LDA on r2SCAN geometries predicts that glide on (111) with slip vector 1/2[1-10] in boron nitride (space group F-43m, cubic) (shuffle plane, 3% tension along the slip-plane normal, work done against that constant stress included) (remark: not checked against measurements; the crystal is soft or unstable, so it depends on the cell's height) has a γ_us (normal and lateral relaxation) of 6070 mJ/m².
RPBE//r2SCAN+rVV10 gives the etch step *WCl + *Cl → WCl2(g) (the W is an adatom, and takes Cl from the terrace) on W(110) with 3.5 Cl/nm² on the terrace (in-plane supercell area: 1.13 nm2) (remark: not checked against measurements) a kinetic barrier of 0.87 eV and a reverse activation energy from the adsorbed products of 0.82 eV.